Simulation summary

formula  space group  method  remark  result
ordered AlAs0.4P0.4Sb0.2  Imm2  GGA-PBEsol  -  hole effective mass (harmonic mean over directions) 0.344 m_e; Hill shear modulus 39.05 GPa; aggregate Young's modulus Y (VRH) 99.39 GPa; maximum zone-centre phonon frequency ω_max of the modelled cell 421.7 cm^-1; mixing energy relative to Al5As4Sb and Al5P4Sb in the Imm2 structure 2.797 meV per atom; Poisson's ratio (Voigt–Reuss–Hill average) 0.273
K2MgZrSeS3  Pm  r²SCAN  doubtful  hole effective mass (harmonic mean over directions) 0.804 m_e